Computed values

bare W(110), full inhibitor layer of butyltrihydroxysilane (bound by Si(nBu)(OH)3 → SiC4H11O3* + ½ H2), 1.48 nm² cell, 5.4 molecules per nm² by r²SCAN+rVV10 (remark: this method missed its lab check on layers' densities and losses; its electronic state is in doubt) => average ΔE of reaction per molecule -2.71 eV, reaction energy for returning the most weakly bound molecule to the layer -2.84 eV
amorphous Si₃N₄ film surface with NH₂ and NH site densities of 4.3 and 4.3 nm⁻², respectively, full inhibitor layer of acetylacetone (enol) (bound by Hacac + NH2* → C5H7O2* + NH3), 1.16 nm² supercell, coverage of 3.4 molecules/nm² by ωB97M-V//r²SCAN+rVV10 (remark: r2SCAN+rVV10 missed its lab check on layers' densities and losses; one patch of a glass that a learned potential made; the slab has a lower form; this layer may not form) => average ΔE of reaction per molecule -0.49 eV, reaction energy for returning the most weakly bound molecule to the layer -0.37 eV
amorphous HfO2 with 6.7 OH per nm², full inhibitor layer of butanethiol (bound by BuSH + OH* → C4H9S* + H2O), 1.19 nm² cell, 3.3 molecules per nm² by optB88-vdW//r²SCAN+rVV10 (remark: r2SCAN+rVV10 missed its lab check on layers' densities and losses; one patch of a glass that a learned potential made) => average ΔE of reaction per molecule -0.24 eV, reaction energy for returning the most weakly bound molecule to the layer -0.23 eV
clean Ru(0001) surface, full inhibitor layer of diethyl disulfide (bound by Et2S2 → 2 C2H5S*), 1.57 nm² supercell, coverage of 2.5 molecules/nm² by RPBE//r²SCAN+rVV10 (remark: r2SCAN+rVV10 missed its lab check on layers' densities and losses) => average ΔE of reaction per molecule -2.49 eV, reaction energy for returning the most weakly bound molecule to the layer -1.51 eV
clean Mo(110) surface, full inhibitor layer of benzenethiol (bound by PhSH → C6H5* + S* + ½ H2), 1.54 nm² supercell, coverage of 2.0 molecules/nm² by rev-vdW-DF2//r²SCAN+rVV10 (remark: r2SCAN+rVV10 missed its lab check on layers' densities and losses; the first product reacted further; this form may be reached only by further steps) => average ΔE of reaction per molecule -5.05 eV, reaction energy for returning the most weakly bound molecule to the layer -4.53 eV
amorphous Al₂O₃ with 7.2 OH/nm², full inhibitor layer of ethanol (bound by EtOH + OH* → C2H5O* + H2O), 1.11 nm² supercell, coverage of 5.4 molecules/nm² by ωB97M-V//r²SCAN+rVV10 (remark: r2SCAN+rVV10 missed its lab check on layers' densities and losses; one patch of a glass that a learned potential made; the slab has a lower form) => average ΔE of reaction per molecule -0.12 eV, reaction energy for returning the most weakly bound molecule to the layer -0.01 eV
amorphous SiO₂ with 4.1 OH/nm², full inhibitor layer of methoxytrimethylsilane (bound by SiMe3(OMe) + H* → SiC3H9* + CH4O), 1.45 nm² supercell, coverage of 2.8 molecules/nm² by ωB97M-V//r²SCAN+rVV10 (remark: r2SCAN+rVV10 missed its lab check on layers' densities and losses; one patch of a glass that a learned potential made; the slab has a lower form; this layer may not form) => average ΔE of reaction per molecule -0.39 eV, reaction energy for returning the most weakly bound molecule to the layer -0.19 eV
clean Cu(111) surface, full inhibitor layer of 1-hexene (bound by BuCHCH2 → C6H11* + ½ H2), 1.48 nm² supercell, coverage of 2.7 molecules/nm² by optB88-vdW//r²SCAN+rVV10 (remark: r2SCAN+rVV10 missed its lab check on layers' densities and losses; the full layer is unfavourable at 200 °C and 100 Pa) => average ΔE of reaction per molecule -0.06 eV, reaction energy for returning the most weakly bound molecule to the layer -0.08 eV